PBE run on BiMn2ScO6 in No. 146 finished: cell parameter a = 5.396 angstrom, unit-cell parameter c = 14.18 angstrom, ρ = 6.406 g/cm³, nearest-neighbor distance averaged over all atoms = 2.048 angstrom, minimum distance from Bi to its nearest neighbors = 2.368 angstrom, maximum first-shell Bi–neighbour separation r_max = 2.417 angstrom